First-principles data

HfSi2 (space group Cmcm), defect pair of a vacancy on the Si sublattice and N at an interstitial site (V_Si–N_i), 4c-site Si vacancy, first neighbor Si at 2.39 Å
functional: RPBE
remark: not checked against measurements
relative formation energy of N (most stable site = 0) under extreme Hf-rich conditions, at which a native defect forms at no energy cost: 0.00 eV
relative formation energy of N (most stable site = 0) under extreme Si-rich conditions, at which a native defect forms at no energy cost: 1.28 eV
defect formation energy relative to the lowest-energy N site, with chemical potentials halfway between their extremes: 0.00 eV

Hf2Si (space group I4/mcm), interstitial N next to a vacancy of Hf
functional: r2SCAN
remark: not checked against measurements
relative formation energy of N (most stable site = 0) under extreme Hf-rich conditions, at which a native defect forms at no energy cost: 5.22 eV
relative formation energy of N (most stable site = 0) under extreme Si-rich conditions, at which a native defect forms at no energy cost: 2.64 eV
defect formation energy relative to the lowest-energy N site, with chemical potentials halfway between their extremes: 3.75 eV

Al2Sc (space group Fd-3m), defect pair of a vacancy on the Al sublattice and N at an interstitial site (V_Al–N_i)
functional: r2SCAN
remark: not checked against measurements
relative formation energy of N (most stable site = 0) under extreme Al-rich conditions, at which a native defect forms at no energy cost: 1.72 eV
relative formation energy of N (most stable site = 0) under extreme Sc-rich conditions, at which a native defect forms at no energy cost: 0.66 eV
defect formation energy relative to the lowest-energy N site, with chemical potentials halfway between their extremes: 1.19 eV

Ag (space group Fm-3m), defect pair of a monovacancy and N at an interstitial site (V_Ag–N_i)
functional: RPBE
remark: not checked against measurements
formation energy relative to the most stable N site: 0.55 eV